Computed values

Calculations on Na4TiS4 (space group P-421c) with r²SCAN+rVV10 yield a volume of 22.4 Å³/atom.
Calculations on Na₃Y₃I₄Br₈ (space group P2/m, No. 10) with PBE yield a volume of 49.2 Å³/atom.